At the transition-state theory on PBEsol with r2SCAN+rVV10's prefactor level, a single Al adatom on the Ag(100) surface (remark: the same calculation in r2SCAN+rVV10 missed its lab check on barriers; the prefactor is assumed, and may be tenfold off) shows a surface exchange rate per path for the adatom at 25 °C of 100000 s⁻¹, a surface exchange rate per path for the adatom at 100 °C of 3.8e+06 s⁻¹, a surface exchange rate per path for the adatom at 250 °C of 2.3e+08 s⁻¹ and a surface exchange rate per path for the adatom at 400 °C of 2.2e+09 s⁻¹.
According to transition-state theory on RPBE with r2SCAN+rVV10's prefactor, a single Mn adatom on Al(110) (remark: the same calculation in r2SCAN+rVV10 missed its lab check on barriers; the adatom is metastable, as it's lower once it enters or rearranges the surface; the prefactor is assumed, and may be tenfold off) has a surface exchange rate per path for the adatom at 25 °C of 1.6e+06 s⁻¹, a surface exchange rate per path for the adatom at 100 °C of 3.1e+07 s⁻¹, a surface exchange rate per path for the adatom at 250 °C of 9.1e+08 s⁻¹ and a surface exchange rate per path for the adatom at 400 °C of 5.9e+09 s⁻¹.
According to transition-state theory on PBEsol with r2SCAN+rVV10's prefactor, a single W adatom on the Ta(100) surface (remark: the same calculation in r2SCAN+rVV10 missed its lab check on barriers; the prefactor is assumed, and may be tenfold off) has a surface exchange rate per path for the adatom at 25 °C of 1e-22 s⁻¹, a surface exchange rate per path for the adatom at 100 °C of 8.4e-16 s⁻¹, a surface exchange rate per path for the adatom at 250 °C of 6.6e-08 s⁻¹ and a surface exchange rate per path for the adatom at 400 °C of 0.0016 s⁻¹.